Compound & Space group & Case & Method & Remark & Result \\
\hline
α-cristobalite SiO2(101) with 4.9 single silanols per nm² & - & etch step (*O)3Sn(OH) + HF(g) → (*O)3SnF + H2O(g) (HF replacing OH; Sn in place of the reacting Si atom), 1.63 nm² cell & r2SCAN+rVV10 & this method missed its lab check on barriers; a higher saddle may lie on the way; the saddle covers only a later part of the step & activation barrier (from the start of the path) 0.30 eV; transition-state energy (relative to the separated reactants) -0.75 eV; overall barrier (largest rise from any state to a later one, desorption included) 0.95 eV \\
bare Cu(111) & - & Ge atom (in Br2Ge; bonded to 2 Br, and to 3 Cu of the surface) of reacted GeBr4 (split into Br2Ge (on Cu) and 2 × Br (on Cu)), coverage 1.14 per nm² & PBEsol ΔSCF on r2SCAN+rVV10 geometries & its lab check passed, but had no case like this; a 3p hole stands in for the 3d one; other products may be lower & core-level Ge 3d5/2 binding energy (from the Fermi level, calibrated to one measured line) 29.66 eV \\
SiF-Si bond cleavage on model Si(111) (corner of a Si10 cage, H caps, etchant: OH⁻, solvent: water) & - & 3 additional explicit water molecules, 1 M etchant, associative mechanism & PBE0-D3(BJ)/SMD//B3LYP-D4 & this method missed its lab check & Gibbs energy of the reactant complex relative to the separated reactants (25 °C) 32.7 kJ/mol; Gibbs energy of the first transition state relative to the separated reactants (Si-O forms, 25 °C) 51.9 kJ/mol; Gibbs energy of the first intermediate relative to the separated reactants (adduct, 25 °C) -10.3 kJ/mol; Gibbs energy of the second intermediate relative to the separated reactants (with the bond broken and a new group on the center, 25 °C) 7.1 kJ/mol; Gibbs energy of the third transition state relative to the separated reactants (H transfer, 25 °C) 17.3 kJ/mol; Gibbs energy of the product complex relative to the separated reactants (25 °C) -66.2 kJ/mol \\
bare W(110) & - & ordered monolayer of the thiol C12H10S (R-SH → RS* + ½ H2, R = biphenyl-4-yl), 3.54 molecules per nm², 1 per cell & rev-vdW-DF2 & not checked against measurements & reaction energy per molecule (from the uncoated surface and the gas, negative if favourable) -3.18 eV; reaction energy per area (from the uncoated surface and the gas, negative if favourable) -11.3 eV/nm²; work function of the uncoated surface 5.06 eV \\
C dangling bond backed by three Si near the nitrided SiO2/4H-SiC interface on the polar faces & - & 1.0 Å into the 4H-SiC from interface 2, the C face, (000-1), of 4H-SiC against nitrided SiO2, Fermi level at the VBM of 4H-SiC, against H2 molecules & DFT-HSE06 & one site in one model; not checked against measurements & formation energy from the H-passivated site (charge +1) 2.26 eV; formation energy from the H-passivated site (charge 0) 2.05 eV; formation energy from the H-passivated site (charge -1) 3.76 eV \\
a 5-atom Al cluster on bare GaN(10-10) & - & unreacted with the surface & rev-vdW-DF2 & the same calculation in r2SCAN+rVV10 missed its lab check & energy of the heaped or upright form less the flat-lying form 1.18 eV \\
Hf-O bond scission in HfF3-OSi(OH)3 (Hf silicate cluster model) by H2O2 in water without O-O bond cleavage & - & 3 extra explicit H2O, [etchant] = 1 M, incoming ligand coordinates to the metal first & ωB97M-V/C-PCM//B3LYP-D4 & this method missed its lab check; includes the metal's uptake of water; the metal may hold too few waters; forms with a further bridge, which can be much lower, were left out & Gibbs energy of the product complex relative to the separated reactants (25 °C) -96.9 kJ/mol \\
anatase TiO2 & #141 & Na substituting for Ti & DD-RSH-CAM & this charge state isn't settled & distance from the Na atom to its nearest neighbour, O (charge -3) 2.12 Å; displacement of the Na atom from the lattice site (charge -3) 0.00 Å \\
H-transfer step from adsorbed CH3NC to the Ni(111) surface, CH3NC* → CH2NC* + H* & - & - & r2SCAN+rVV10//rev-vdW-DF2 & not checked against measurements & reaction energy (each species adsorbed separately) 0.45 eV \\
Ir & #225 & suspended (111)-oriented film, 3.11 nm in thickness,, 14-atomic-layer slab, ordered H adsorption on the top side at a coverage of 7.8 × 10¹⁴ atoms/cm² & RPBE on rescaled r2SCAN geometries & - & density of states at the Fermi level (per atom of the conductor) 1.08 states/(eV atom) \\
amorphous In-Ga-Zn oxide (In:Ga:Zn = 1:1:2) & - & O atom (bonded to 1 Ga and 2 Zn at 1.80 to 1.96 Å), defect-free, quenched sample 2 & r2SCAN with semicore states & such values missed their lab check; a learned potential made the glass; the sign means little, as η is near 1 & quadrupole coupling C_Q of ¹⁷O 4.42 MHz \\
ZB InP & - & P-on-In antisite, charge-state-specific ground-state geometry & DFT-r2SCAN & - & transition level above valence band (+2/+1) 0.69 eV; pressure coefficient of the transition level's height above the valence band (+2/+1) 16 meV/GPa; pressure coefficient of the transition level's depth below the conduction band (+2/+1) 70 meV/GPa \\
unsupported (110) thin film of polar orthorhombic HfO2 (space group Pmn21) with a thickness of 8 metal-atom layers & - & clean slab, indexed to a 3.4 × 5.1 × 3.8 Å bulk cell & r2SCAN on r2SCAN+rVV10 geometries & not checked against measurements & surface energy (mean of both faces) 1.41 J/m²; energy relative to the bulk monoclinic (P21/c) phase 381.9 meV per cation; energy of the crystal that it was cut from relative to the bulk monoclinic (P21/c) phase 125.0 meV per cation; magnitude of the difference between its faces' vacuum levels 0.01 eV \\
isolated slab with 6 metal-atom layers built from bulk ferroelectric Pca21 HfO2 in the (001) orientation & - & polar axis: c, cell: 1×2 (52 Å²), adsorbates per cell: 2 OH⁻ on the positive face and 2 H⁺ on the negative, doping per cell: 1 Ti_Hf, dopant position: outermost cation layer of the negative face & r2SCAN on r2SCAN+rVV10 geometries & the same calculation in r2SCAN+rVV10 missed its lab check & segregation energy from the film's middle (negative if favorable) -0.630 eV per Ti \\
intermediate in the aqueous cleavage of the Si-Si bond of Si(OH)3-SiH3 (a cluster model of silicon) by HF2⁻ & - & 6 further explicit waters, etchant at 1 mol/L, associative path; at this point: adduct & ωB97M-V/SMD//B3LYP-D4 & - & Si-Si Wiberg bond order (bond to the leaving group) 0.87; intrinsic atomic orbital charge on the central Si 1.55 e; intrinsic atomic orbital charge on the leaving Si 0.27 e; Si-F Wiberg bond order (new bond) 0.43 \\
diamond cubic Si & Fd-3m & interstitial Ti, in the growth that favours it most, with chemical potentials relative to the elements of -1.66 eV for Ti & r2SCAN with HSE06 band edges & a lower state may be missing; the defect may not keep this charge in a larger cell; an unsure finite-size correction & formation energy with Fermi level at valence band top (charge +3) 2.38 eV \\